Relaxed structures from a DFT study of C on Si's site at the C core of the basal 90° Shockley partial in SiC (P63mc)

They can include metastable forms and reference structures, such as a clean host or a free molecule. Learned potentials proposed many of the starting structures, and made any amorphous part.

The defect in the dipole's cell (C449Si447, charge +2), relaxed in r2SCAN:
896
Lattice="19.5304 -20.1947 -1.4829 17.7455 20.1947 1.5496 0 0 12.3107" pbc="T T T"
C 7.053 -2.981 -0.104
Si 5.359 -2.258 -0.115
C 19.098 -17.97 -0.034
Si 20.902 -17.345 -0.036
C 20.981 -15.452 -0.012
C 15.687 -15.421 -0.013
Si 17.464 -14.796 -0.008
Si 22.777 -14.829 -0.006
C 17.497 -12.905 0.013
C 22.813 -12.924 0.021
Si 15.736 -12.268 0.015
Si 21.041 -12.287 0.02
Si 26.389 -12.324 0.043
C 10.428 -10.409 0.025
C 15.733 -10.39 0.034
C 21.05 -10.391 0.04
Si 13.96 -9.768 0.033
Si 19.27 -9.758 0.041
Si 24.618 -9.756 0.048
C 8.647 -7.944 0.006
C 13.935 -7.889 0.049
Si 10.415 -7.34 0.033
C 31.809 -5.318 0.027
Si 6.945 -4.851 -0.035
Si 28.177 -4.597 0.035
C 33.728 -2.811 -0.006
C 28.167 -2.615 0.001
Si 31.96 -2.161 -0.02
C 26.398 -10.403 0.05
C 19.247 -7.861 0.061
C 24.613 -7.835 0.064
C 29.972 -7.832 0.05
Si 15.691 -7.251 0.06
Si 21.019 -7.233 0.066
Si 26.397 -7.191 0.065
C 10.403 -5.486 0.051
C 15.636 -5.368 0.083
C 20.966 -5.339 0.087
C 26.381 -5.263 0.079
Si 12.134 -4.807 0.086
Si 17.384 -4.725 0.089
Si 22.734 -4.699 0.094
C 12.083 -2.927 0.137
C 17.263 -2.832 0.109
C 22.624 -2.8 0.122
Si 10.325 -2.406 0.114
Si 15.458 -2.218 0.116
Si 20.791 -2.191 0.117
Si 26.236 -2.1 0.129
C 20.591 -0.304 0.135
Si 18.773 0.325 0.127
C 15.257 -0.333 0.15
Si 13.427 0.279 0.198
Si 24.048 0.382 0.187
C 25.88 -0.224 0.3
C 9.901 -0.581 0.447
C 8.317 -0.564 1.099
C 29.581 -0.201 1.306
C 4.454 -2.875 1.441
Si 7.901 -2.393 1.439
Si 2.725 -2.215 1.447
C 2.934 -0.32 1.409
Si 4.768 0.288 1.36
Si 31.411 0.401 1.435
C 4.939 2.179 1.425
Si 6.782 2.757 1.431
Si 18.247 -17.329 1.507
C 23.656 -15.475 1.528
C 18.325 -15.44 1.527
Si 14.835 -14.767 1.529
Si 20.111 -14.811 1.531
Si 7.766 -7.345 1.54
C 7.779 -5.492 1.523
C 30.99 -2.76 1.531
Si 34.666 -2.189 1.526
Si 29.198 -2.077 1.503
C 34.865 -0.292 1.492
Si 36.683 0.335 1.501
C 31.582 2.28 1.502
Si 33.364 2.891 1.514
Si 28.17 3.033 1.529
C 6.821 4.667 1.488
C 28.181 4.872 1.543
Si 29.95 5.462 1.541
C 12.206 9.773 1.549
Si 10.429 10.428 1.542
Si 15.776 10.405 1.55
C 15.799 12.309 1.529
C 21.102 12.286 1.533
Si 17.585 12.931 1.527
Si 22.874 12.892 1.535
Si 12.241 12.966 1.527
C 17.644 14.826 1.505
C 22.915 14.768 1.51
Si 14.098 15.48 1.503
Si 19.437 15.452 1.5
C 19.555 17.35 1.47
Si 17.811 17.994 1.471
C 25.488 -12.952 1.574
C 14.855 -12.888 1.55
C 20.149 -12.913 1.554
Si 13.092 -12.26 1.552
Si 18.382 -12.279 1.556
Si 23.712 -12.3 1.565
C 13.085 -10.396 1.569
C 18.385 -10.391 1.576
C 23.723 -10.393 1.582
Si 11.311 -9.793 1.566
Si 16.611 -9.758 1.577
Si 21.941 -9.757 1.583
Si 27.29 -9.758 1.593
C 11.296 -7.932 1.576
C 16.583 -7.869 1.597
C 21.925 -7.852 1.602
C 27.294 -7.826 1.6
Si 13.049 -7.288 1.593
Si 18.347 -7.24 1.603
Si 23.704 -7.217 1.606
Si 29.078 -7.185 1.588
C 13.013 -5.417 1.62
C 18.29 -5.352 1.624
C 23.664 -5.313 1.626
C 29.09 -5.244 1.576
Si 9.54 -4.914 1.599
Si 14.746 -4.747 1.63
Si 20.048 -4.715 1.63
Si 25.443 -4.658 1.629
Si 30.921 -4.671 1.563
C 9.565 -3.087 1.644
C 10.512 2.077 1.641
C 15.941 2.2 1.648
C 21.256 2.23 1.645
C 26.439 2.389 1.637
Si 12.305 2.765 1.644
Si 17.702 2.838 1.639
Si 22.987 2.886 1.643
C 12.238 4.667 1.602
C 17.617 4.726 1.61
C 22.925 4.763 1.609
Si 8.63 5.273 1.555
Si 14.021 5.328 1.602
Si 19.379 5.367 1.606
Si 24.664 5.439 1.596
C 8.637 7.209 1.552
C 13.993 7.236 1.578
C 19.341 7.259 1.583
C 24.646 7.304 1.578
C 29.954 7.326 1.56
Si 12.204 7.857 1.568
Si 17.558 7.88 1.578
Si 22.869 7.9 1.579
Si 28.181 7.932 1.564
C 17.551 9.771 1.556
C 22.858 9.77 1.562
Si 21.089 10.4 1.556
Si 26.397 10.389 1.566
C 14.646 -2.856 1.662
C 19.931 -2.82 1.652
C 25.357 -2.75 1.665
Si 12.862 -2.256 1.684
Si 18.116 -2.202 1.652
Si 23.489 -2.168 1.666
C 17.927 -0.316 1.667
C 23.242 -0.282 1.714
Si 16.107 0.308 1.681
Si 21.422 0.342 1.678
C 12.58 -0.377 1.764
Si 10.709 0.18 1.886
Si 26.605 0.553 1.867
Si 7.497 0.205 2.745
Si 28.852 0.562 2.822
C 5.623 -0.361 2.874
C 19.098 -17.97 3.043
Si 20.903 -17.345 3.041
Si 6.938 -4.85 3.048
C 7.023 -2.978 2.997
Si 5.344 -2.254 2.975
C 32.213 -0.266 2.985
Si 2.077 0.32 2.957
Si 34.033 0.355 3.027
C 7.687 2.101 2.963
C 2.239 2.211 2.98
C 29.009 2.396 3.046
Si 4.058 2.822 2.973
Si 30.772 2.958 3.048
Si 5.932 5.325 3.03
C 14.974 14.841 3.045
C 20.293 14.81 3.044
Si 22.077 15.424 3.04
Si 16.78 15.464 3.04
C 16.892 17.364 3.015
C 20.982 -15.452 3.065
C 15.687 -15.42 3.064
Si 17.464 -14.796 3.069
Si 22.777 -14.829 3.072
C 17.497 -12.905 3.091
C 22.813 -12.924 3.098
Si 15.736 -12.268 3.093
Si 21.041 -12.287 3.097
Si 26.389 -12.323 3.121
C 10.429 -10.406 3.103
C 15.733 -10.391 3.112
C 21.05 -10.391 3.117
C 26.398 -10.403 3.128
Si 13.96 -9.769 3.112
Si 19.27 -9.758 3.119
Si 24.618 -9.755 3.126
C 8.646 -7.946 3.085
C 13.936 -7.892 3.131
C 19.246 -7.861 3.139
C 24.613 -7.835 3.141
C 29.972 -7.832 3.128
Si 10.416 -7.346 3.118
Si 15.691 -7.252 3.14
Si 21.018 -7.232 3.144
Si 26.396 -7.191 3.142
C 10.408 -5.498 3.143
C 31.809 -5.319 3.104
Si 28.177 -4.597 3.113
C 33.728 -2.811 3.071
C 28.167 -2.615 3.078
Si 31.96 -2.161 3.057
C 34.199 2.241 3.05
Si 9.548 2.686 3.134
C 9.53 4.619 3.115
C 14.938 4.708 3.148
C 20.279 4.738 3.15
C 25.55 4.834 3.135
C 30.811 4.822 3.074
Si 11.322 5.29 3.131
Si 16.71 5.353 3.144
Si 22.03 5.388 3.144
Si 27.303 5.478 3.093
C 11.311 7.215 3.109
C 16.673 7.251 3.12
C 21.998 7.27 3.121
C 27.297 7.332 3.102
Si 9.531 7.855 3.092
Si 14.884 7.87 3.114
Si 20.219 7.887 3.118
Si 25.521 7.921 3.113
C 9.536 9.781 3.081
C 14.882 9.771 3.092
C 20.209 9.769 3.098
C 25.512 9.778 3.106
Si 13.105 10.41 3.086
Si 18.438 10.405 3.092
Si 23.737 10.391 3.099
C 13.126 12.326 3.069
C 18.459 12.301 3.069
C 23.739 12.262 3.08
Si 14.92 12.941 3.065
Si 20.236 12.92 3.068
C 15.639 -5.37 3.165
C 20.965 -5.338 3.165
C 26.381 -5.263 3.157
Si 12.135 -4.813 3.165
Si 17.386 -4.725 3.169
Si 22.733 -4.699 3.171
C 12.082 -2.93 3.214
C 17.274 -2.833 3.193
C 22.622 -2.8 3.2
Si 10.322 -2.408 3.24
Si 15.476 -2.217 3.204
Si 20.788 -2.191 3.195
Si 26.236 -2.099 3.207
C 15.259 -0.333 3.23
C 20.59 -0.305 3.213
Si 18.772 0.324 3.205
C 13.248 2.169 3.197
C 18.611 2.215 3.182
C 23.874 2.263 3.188
Si 15.021 2.817 3.183
Si 20.358 2.855 3.178
Si 25.571 2.98 3.174
Si 13.429 0.279 3.275
Si 24.048 0.381 3.265
C 25.879 -0.224 3.378
C 9.9 -0.576 3.526
C 8.314 -0.557 4.178
C 29.581 -0.201 4.384
Si 4.764 0.291 4.442
C 4.451 -2.874 4.531
Si 7.899 -2.387 4.53
Si 2.723 -2.215 4.53
C 2.931 -0.319 4.489
Si 31.412 0.401 4.512
C 4.938 2.181 4.505
Si 6.78 2.764 4.512
C 19.562 17.351 4.546
Si 17.815 17.994 4.547
C 18.002 19.891 4.521
Si 18.247 -17.329 4.584
C 23.656 -15.474 4.607
C 18.326 -15.44 4.604
Si 14.835 -14.767 4.607
Si 20.111 -14.811 4.608
C 14.855 -12.888 4.628
C 20.149 -12.913 4.632
Si 13.092 -12.26 4.63
Si 18.383 -12.279 4.633
Si 23.712 -12.3 4.643
C 13.085 -10.396 4.648
Si 11.31 -9.793 4.647
Si 7.766 -7.343 4.618
C 7.78 -5.489 4.603
Si 30.921 -4.671 4.64
C 30.99 -2.76 4.609
Si 34.666 -2.189 4.603
Si 29.199 -2.077 4.581
C 34.865 -0.292 4.57
Si 36.683 0.335 4.579
C 31.582 2.28 4.58
Si 33.364 2.892 4.591
Si 28.17 3.033 4.606
C 6.82 4.671 4.569
C 28.181 4.872 4.621
Si 8.629 5.277 4.637
Si 29.951 5.463 4.618
C 8.636 7.211 4.631
C 29.954 7.327 4.638
Si 12.204 7.857 4.646
Si 28.181 7.934 4.642
C 12.206 9.774 4.627
C 17.551 9.771 4.634
C 22.858 9.769 4.641
Si 10.429 10.428 4.62
Si 15.776 10.405 4.628
Si 21.089 10.4 4.634
Si 26.396 10.389 4.645
C 15.8 12.31 4.607
C 21.101 12.286 4.612
Si 17.586 12.931 4.605
Si 22.872 12.891 4.613
Si 12.241 12.966 4.605
C 17.645 14.826 4.583
C 22.911 14.766 4.59
Si 14.098 15.48 4.58
Si 19.44 15.452 4.578
C 25.487 -12.951 4.653
C 18.385 -10.391 4.653
C 23.723 -10.393 4.66
Si 16.611 -9.758 4.655
Si 21.94 -9.757 4.66
Si 27.29 -9.758 4.67
C 11.296 -7.931 4.661
C 16.583 -7.87 4.676
C 21.925 -7.851 4.679
C 27.294 -7.826 4.678
Si 13.049 -7.288 4.674
Si 18.347 -7.24 4.682
Si 23.704 -7.217 4.684
Si 29.078 -7.185 4.666
C 13.013 -5.417 4.702
C 18.289 -5.352 4.705
C 23.664 -5.313 4.704
C 29.09 -5.244 4.653
Si 9.541 -4.909 4.69
Si 14.746 -4.747 4.71
Si 20.048 -4.715 4.709
Si 25.443 -4.658 4.706
C 14.646 -2.856 4.742
C 19.931 -2.82 4.734
C 25.357 -2.75 4.743
Si 18.116 -2.202 4.737
Si 23.489 -2.168 4.743
C 17.927 -0.316 4.747
C 10.512 2.079 4.723
C 15.942 2.2 4.727
C 21.256 2.23 4.722
C 26.439 2.389 4.715
Si 12.305 2.765 4.724
Si 17.702 2.838 4.717
Si 22.987 2.886 4.721
C 12.238 4.668 4.68
C 17.618 4.726 4.688
C 22.925 4.764 4.687
Si 14.021 5.328 4.68
Si 19.379 5.368 4.684
Si 24.664 5.439 4.673
C 13.993 7.237 4.655
C 19.341 7.259 4.66
C 24.646 7.304 4.656
Si 17.558 7.88 4.656
Si 22.869 7.9 4.657
C 9.563 -3.082 4.774
Si 12.862 -2.256 4.763
C 12.581 -0.376 4.84
C 23.242 -0.282 4.792
Si 16.108 0.308 4.76
Si 21.422 0.342 4.755
Si 26.605 0.553 4.945
Si 10.709 0.18 4.968
Si 7.497 0.207 5.824
Si 28.852 0.562 5.899
C 5.625 -0.361 5.954
Si 2.075 0.321 6.037
C 7.685 2.102 6.042
C 19.098 -17.969 6.121
Si 20.902 -17.345 6.119
C 20.981 -15.452 6.143
C 15.687 -15.421 6.142
Si 17.464 -14.796 6.147
Si 22.777 -14.829 6.15
Si 6.944 -4.844 6.131
C 7.043 -2.972 6.098
C 33.728 -2.811 6.148
Si 5.352 -2.253 6.063
Si 31.961 -2.161 6.135
C 32.212 -0.266 6.063
Si 34.033 0.355 6.104
C 2.238 2.212 6.058
C 34.2 2.241 6.128
C 29.009 2.396 6.124
Si 4.057 2.824 6.052
Si 30.772 2.958 6.126
Si 5.931 5.327 6.109
C 13.126 12.326 6.147
C 18.459 12.301 6.148
Si 14.92 12.941 6.143
Si 20.236 12.921 6.146
C 14.974 14.841 6.122
C 20.292 14.81 6.123
Si 22.076 15.425 6.121
Si 16.78 15.464 6.118
C 16.892 17.364 6.091
C 17.497 -12.905 6.168
C 22.813 -12.924 6.176
Si 15.736 -12.268 6.17
Si 21.041 -12.287 6.175
Si 26.389 -12.323 6.199
C 10.428 -10.409 6.181
C 15.733 -10.39 6.19
C 21.05 -10.391 6.195
C 26.398 -10.403 6.206
Si 13.96 -9.767 6.192
Si 19.27 -9.758 6.196
Si 24.618 -9.755 6.203
C 8.648 -7.943 6.164
C 13.935 -7.889 6.213
C 19.247 -7.861 6.216
C 24.613 -7.835 6.219
C 29.972 -7.832 6.206
Si 10.415 -7.336 6.203
Si 15.691 -7.251 6.22
Si 21.019 -7.233 6.221
Si 26.397 -7.191 6.22
C 10.404 -5.482 6.236
C 15.635 -5.368 6.247
C 20.966 -5.339 6.243
C 26.381 -5.263 6.234
C 31.809 -5.318 6.182
Si 12.134 -4.806 6.245
Si 22.734 -4.699 6.249
Si 28.177 -4.597 6.19
C 28.167 -2.615 6.156
Si 9.547 2.676 6.218
C 9.53 4.615 6.196
C 14.938 4.708 6.225
C 20.28 4.738 6.228
C 25.55 4.834 6.213
C 30.811 4.822 6.152
Si 11.321 5.288 6.21
Si 16.71 5.353 6.222
Si 22.03 5.388 6.222
Si 27.303 5.478 6.17
C 11.311 7.214 6.187
C 16.673 7.251 6.198
C 21.998 7.27 6.199
C 27.297 7.332 6.179
Si 9.531 7.856 6.171
Si 14.884 7.869 6.192
Si 20.219 7.887 6.196
Si 25.521 7.922 6.191
C 9.536 9.782 6.159
C 14.882 9.77 6.17
C 20.209 9.77 6.176
C 25.512 9.779 6.185
Si 13.105 10.411 6.164
Si 18.438 10.405 6.17
Si 23.738 10.392 6.177
C 23.74 12.263 6.158
Si 17.383 -4.725 6.25
C 12.082 -2.926 6.292
C 17.262 -2.833 6.278
C 22.624 -2.8 6.278
Si 15.457 -2.219 6.293
Si 20.791 -2.191 6.274
Si 26.236 -2.099 6.284
C 15.259 -0.334 6.309
C 20.591 -0.304 6.291
Si 18.773 0.325 6.283
Si 24.048 0.382 6.342
C 13.248 2.168 6.275
C 18.612 2.215 6.26
C 23.874 2.263 6.266
Si 15.02 2.817 6.261
Si 20.358 2.855 6.256
Si 25.571 2.98 6.251
Si 10.327 -2.403 6.37
Si 13.432 0.277 6.351
C 25.879 -0.224 6.455
C 9.903 -0.574 6.6
C 8.324 -0.547 7.255
C 29.581 -0.201 7.461
Si 4.767 0.292 7.521
C 4.438 -2.873 7.604
Si 7.926 -2.378 7.641
Si 2.715 -2.213 7.605
C 2.932 -0.318 7.567
C 34.864 -0.292 7.647
Si 31.411 0.401 7.59
C 4.936 2.182 7.583
Si 6.778 2.762 7.591
C 6.819 4.671 7.647
C 19.554 17.351 7.624
Si 17.811 17.994 7.625
C 18 19.891 7.6
Si 18.246 -17.329 7.662
C 23.655 -15.474 7.685
C 18.325 -15.44 7.682
Si 14.836 -14.767 7.684
Si 20.111 -14.811 7.686
C 25.487 -12.951 7.731
C 14.855 -12.889 7.706
C 20.149 -12.913 7.71
Si 13.092 -12.262 7.708
Si 18.383 -12.279 7.711
Si 23.712 -12.3 7.721
C 13.086 -10.4 7.725
C 18.386 -10.391 7.731
C 23.723 -10.393 7.738
Si 11.312 -9.798 7.721
Si 16.612 -9.759 7.733
Si 21.941 -9.757 7.738
Si 27.29 -9.758 7.748
C 11.3 -7.941 7.733
Si 7.773 -7.334 7.696
Si 29.078 -7.185 7.744
C 7.792 -5.474 7.683
C 29.09 -5.244 7.731
Si 30.921 -4.671 7.718
C 30.99 -2.76 7.686
Si 34.665 -2.189 7.681
Si 29.198 -2.077 7.658
Si 36.682 0.336 7.657
C 31.582 2.28 7.657
Si 33.364 2.891 7.669
Si 28.17 3.033 7.684
C 28.181 4.872 7.698
Si 8.627 5.278 7.714
Si 29.95 5.463 7.696
C 8.636 7.212 7.708
C 13.992 7.234 7.733
C 19.341 7.259 7.738
C 24.646 7.304 7.733
C 29.954 7.326 7.716
Si 12.203 7.857 7.724
Si 17.558 7.88 7.733
Si 22.869 7.901 7.735
Si 28.181 7.932 7.719
C 12.206 9.773 7.705
C 17.551 9.771 7.712
C 22.858 9.771 7.719
Si 10.429 10.428 7.698
Si 15.776 10.405 7.706
Si 21.089 10.401 7.712
Si 26.397 10.39 7.723
C 15.799 12.309 7.685
C 21.102 12.287 7.69
Si 17.585 12.931 7.682
Si 22.874 12.894 7.692
Si 12.241 12.967 7.683
C 17.644 14.826 7.661
C 22.914 14.77 7.669
Si 14.098 15.48 7.658
Si 19.437 15.452 7.656
C 16.585 -7.871 7.753
C 21.926 -7.852 7.757
C 27.294 -7.826 7.755
Si 13.045 -7.281 7.755
Si 18.348 -7.241 7.759
Si 23.704 -7.217 7.761
C 13.002 -5.403 7.789
C 18.291 -5.353 7.782
C 23.664 -5.313 7.781
Si 9.554 -4.871 7.796
Si 14.737 -4.746 7.793
Si 20.049 -4.715 7.786
Si 25.443 -4.658 7.784
C 14.608 -2.857 7.84
C 19.933 -2.82 7.81
C 25.358 -2.75 7.82
Si 18.119 -2.201 7.812
Si 23.49 -2.168 7.821
C 17.928 -0.315 7.824
Si 16.109 0.311 7.838
Si 21.423 0.342 7.833
C 10.509 2.051 7.812
C 15.944 2.202 7.804
C 21.257 2.23 7.8
C 26.439 2.389 7.792
Si 12.302 2.755 7.803
Si 17.703 2.839 7.794
Si 22.987 2.886 7.798
C 12.236 4.661 7.758
C 17.618 4.726 7.766
C 22.925 4.763 7.765
Si 14.019 5.325 7.757
Si 19.379 5.368 7.762
Si 24.664 5.439 7.751
Si 12.807 -2.251 7.863
C 12.59 -0.375 7.914
C 23.242 -0.282 7.87
C 9.632 -3.017 7.998
Si 26.605 0.553 8.022
Si 10.728 0.129 8.051
Si 7.517 0.202 8.899
C 5.632 -0.36 9.032
Si 28.852 0.562 8.977
C 7 -2.981 9.148
Si 5.333 -2.251 9.129
C 32.212 -0.266 9.14
Si 2.074 0.321 9.114
C 7.683 2.099 9.12
C 2.237 2.212 9.136
Si 4.056 2.824 9.13
C 19.098 -17.969 9.198
Si 20.902 -17.345 9.197
C 20.981 -15.452 9.221
C 15.687 -15.421 9.22
Si 17.464 -14.796 9.225
Si 22.776 -14.829 9.228
C 17.497 -12.905 9.246
Si 15.736 -12.268 9.248
C 8.646 -7.949 9.239
Si 6.932 -4.847 9.201
C 33.727 -2.811 9.226
C 28.167 -2.615 9.234
Si 31.96 -2.161 9.213
Si 34.033 0.355 9.182
C 34.199 2.241 9.205
C 29.009 2.396 9.201
Si 30.772 2.957 9.203
C 30.811 4.821 9.229
Si 5.931 5.326 9.187
Si 27.303 5.477 9.248
Si 9.53 7.855 9.248
C 9.536 9.781 9.237
C 14.882 9.769 9.248
Si 13.104 10.41 9.241
Si 18.438 10.404 9.247
C 13.125 12.326 9.224
C 18.458 12.301 9.225
C 23.744 12.268 9.235
Si 14.92 12.941 9.22
Si 20.235 12.92 9.224
C 14.973 14.841 9.2
C 20.29 14.81 9.2
Si 22.072 15.425 9.197
Si 16.779 15.464 9.196
C 16.89 17.365 9.17
C 22.813 -12.924 9.254
Si 21.041 -12.287 9.253
Si 26.389 -12.323 9.277
C 10.428 -10.41 9.258
C 15.733 -10.391 9.267
C 21.05 -10.391 9.273
C 26.398 -10.403 9.283
Si 13.96 -9.769 9.268
Si 19.271 -9.758 9.274
Si 24.618 -9.755 9.281
C 13.936 -7.892 9.286
C 19.248 -7.862 9.294
C 24.614 -7.835 9.297
C 29.972 -7.832 9.283
Si 10.418 -7.36 9.271
Si 15.692 -7.253 9.295
Si 21.019 -7.233 9.299
Si 26.397 -7.191 9.298
C 10.41 -5.526 9.295
C 15.638 -5.371 9.321
C 20.966 -5.339 9.32
C 26.381 -5.263 9.312
C 31.809 -5.318 9.26
Si 12.093 -4.779 9.324
Si 17.385 -4.725 9.325
Si 22.735 -4.699 9.327
Si 28.177 -4.597 9.268
C 17.268 -2.832 9.348
C 18.612 2.216 9.337
C 23.874 2.263 9.344
Si 9.542 2.678 9.286
Si 15.022 2.816 9.338
Si 20.358 2.855 9.334
Si 25.571 2.98 9.329
C 9.528 4.615 9.27
C 14.937 4.707 9.303
C 20.28 4.739 9.305
C 25.55 4.834 9.291
Si 11.319 5.286 9.286
Si 16.709 5.353 9.299
Si 22.03 5.388 9.3
C 11.31 7.212 9.264
C 16.672 7.251 9.275
C 21.999 7.27 9.277
C 27.297 7.332 9.256
Si 14.883 7.868 9.269
Si 20.219 7.887 9.274
Si 25.521 7.921 9.268
C 20.209 9.769 9.253
C 25.512 9.777 9.261
Si 23.74 10.395 9.254
C 11.866 -2.861 9.381
C 22.625 -2.8 9.356
C 10.311 -2.419 9.43
Si 15.467 -2.215 9.359
Si 20.792 -2.191 9.351
Si 26.236 -2.1 9.362
C 15.261 -0.331 9.385
C 20.591 -0.304 9.369
Si 13.432 0.277 9.431
Si 18.773 0.325 9.361
Si 24.048 0.382 9.42
C 13.252 2.165 9.352
C 25.88 -0.224 9.533
C 9.979 -0.784 9.661
C 8.364 -0.6 10.298
C 29.58 -0.201 10.539
Si 7.925 -2.402 10.634
C 2.932 -0.319 10.643
Si 4.766 0.291 10.595
Si 18.246 -17.329 10.74
C 9.643 -3.035 10.721
C 4.44 -2.875 10.681
Si 2.717 -2.214 10.685
Si 29.198 -2.077 10.736
C 34.864 -0.292 10.725
Si 36.682 0.336 10.734
Si 31.411 0.401 10.668
C 4.937 2.18 10.66
C 31.582 2.28 10.735
Si 6.779 2.76 10.667
Si 33.364 2.891 10.747
C 6.82 4.669 10.724
C 17.643 14.826 10.738
C 22.908 14.765 10.745
Si 14.098 15.48 10.736
Si 19.436 15.452 10.734
C 19.554 17.351 10.703
Si 17.81 17.994 10.703
C 17.999 19.891 10.677
C 23.655 -15.475 10.762
C 18.325 -15.44 10.76
Si 14.835 -14.767 10.762
Si 20.111 -14.811 10.764
C 25.487 -12.951 10.808
C 14.855 -12.889 10.783
C 20.149 -12.913 10.787
Si 13.092 -12.262 10.785
Si 18.383 -12.279 10.789
Si 23.712 -12.3 10.799
C 13.086 -10.4 10.802
C 18.386 -10.391 10.809
C 23.723 -10.393 10.816
Si 11.312 -9.798 10.801
Si 16.612 -9.759 10.81
Si 21.941 -9.757 10.816
Si 27.29 -9.758 10.826
C 11.299 -7.94 10.812
C 16.585 -7.871 10.83
C 21.926 -7.852 10.835
C 27.294 -7.826 10.833
Si 7.771 -7.339 10.771
Si 13.046 -7.282 10.822
Si 18.348 -7.241 10.836
Si 23.704 -7.217 10.839
Si 29.078 -7.185 10.821
C 7.79 -5.48 10.751
C 13.004 -5.404 10.845
C 29.09 -5.244 10.809
Si 9.556 -4.891 10.802
Si 30.921 -4.671 10.796
C 30.99 -2.76 10.764
Si 34.665 -2.189 10.759
Si 28.17 3.032 10.762
C 12.233 4.656 10.834
C 17.618 4.726 10.843
C 22.926 4.763 10.842
C 28.181 4.871 10.776
Si 8.628 5.275 10.79
Si 14.018 5.323 10.835
Si 19.379 5.368 10.839
Si 24.664 5.439 10.829
Si 29.95 5.462 10.774
C 8.636 7.21 10.786
C 13.991 7.233 10.811
C 19.341 7.259 10.816
C 24.646 7.304 10.811
C 29.954 7.325 10.793
Si 12.203 7.856 10.801
Si 17.558 7.88 10.811
Si 22.869 7.901 10.812
Si 28.181 7.932 10.797
C 12.206 9.773 10.782
C 17.551 9.771 10.789
C 22.859 9.771 10.795
Si 10.429 10.428 10.775
Si 15.776 10.405 10.783
Si 21.089 10.4 10.789
Si 26.396 10.387 10.799
C 15.799 12.309 10.762
C 21.101 12.285 10.767
Si 17.585 12.931 10.76
Si 22.873 12.891 10.768
Si 12.241 12.966 10.76
C 18.291 -5.353 10.858
C 23.664 -5.313 10.859
Si 14.738 -4.746 10.858
Si 20.049 -4.715 10.864
Si 25.443 -4.658 10.862
C 14.611 -2.855 10.877
C 19.933 -2.82 10.886
C 25.358 -2.75 10.898
Si 12.813 -2.249 10.901
Si 18.119 -2.201 10.887
Si 23.49 -2.168 10.899
C 17.928 -0.315 10.901
C 23.243 -0.282 10.947
Si 16.109 0.311 10.915
Si 21.423 0.342 10.911
C 10.5 2.036 10.855
C 15.943 2.202 10.882
C 21.257 2.23 10.878
C 26.439 2.389 10.87
Si 12.3 2.748 10.872
Si 17.703 2.839 10.872
Si 22.987 2.886 10.876
C 12.582 -0.373 10.999
Si 10.701 0.125 11.099
Si 26.605 0.553 11.1
Si 7.514 0.186 11.967
C 5.633 -0.366 12.101
Si 28.852 0.562 12.056
C 32.212 -0.266 12.218
Si 2.075 0.321 12.191
C 7.688 2.088 12.19
C 2.238 2.211 12.214
Si 4.057 2.823 12.207
C 16.89 17.364 12.248
Si 34.033 0.355 12.26
C 34.199 2.241 12.283
C 29.009 2.396 12.279
Si 30.772 2.957 12.281
C 9.531 4.608 12.343
C 30.811 4.821 12.307
Si 5.931 5.326 12.264
Si 27.303 5.477 12.326
C 11.31 7.212 12.341
C 27.297 7.332 12.334
Si 9.531 7.855 12.325
Si 14.884 7.868 12.346
Si 25.521 7.921 12.346
C 9.536 9.781 12.315
C 14.882 9.77 12.325
C 20.209 9.769 12.331
C 25.512 9.777 12.34
Si 13.104 10.41 12.319
Si 18.438 10.404 12.325
Si 23.739 10.394 12.332
C 13.125 12.326 12.302
C 18.458 12.301 12.303
C 23.743 12.266 12.312
Si 14.92 12.941 12.298
Si 20.235 12.92 12.301
C 14.973 14.841 12.278
C 20.29 14.809 12.278
Si 22.072 15.424 12.274
Si 16.779 15.464 12.273
C 13.246 2.168 12.429
C 18.611 2.215 12.415
C 23.874 2.263 12.421
Si 9.547 2.667 12.358
Si 15.019 2.817 12.415
Si 20.358 2.855 12.411
Si 25.571 2.98 12.407
C 14.937 4.707 12.38
C 20.28 4.738 12.383
C 25.55 4.834 12.368
Si 11.32 5.285 12.363
Si 16.709 5.353 12.377
Si 22.03 5.388 12.377
C 16.672 7.251 12.353
C 21.998 7.27 12.354
Si 20.219 7.887 12.351
C 18 19.891 13.755
